Calculated properties

At the HSE06 level, CuAlTeSe [Cc, No. 9] shows a net magnetic moment μ of 0.00 Bohr magnetons per atom.